| Crystal | System | Method | Remark | PDOS of cation plane 13 at the Fermi level [per eV per cation] | PDOS of cation plane 14 at the Fermi level [per eV per cation] | PDOS of cation plane 15 at the Fermi level [per eV per cation] | PDOS of cation plane 16 at the Fermi level [per eV per cation] |
|---|---|---|---|---|---|---|---|
| metal–ferroelectric–metal stack (P4mm KNbO3 (001) film, RhAl (001) electrodes with Rh termination, short-circuited) | 16 cation planes thick, ending in NbO2 below and KO above, CsCl-type RhAl strained to fit the film, abrupt single-domain model, polarized toward the top interface, planes counted from the interface that the polarization points away from | r2SCAN+rVV10 | not checked against measurements; the electrode is strained by up to 5.6% | 0.030 | 0.0019 | 0.26 | 0.073 |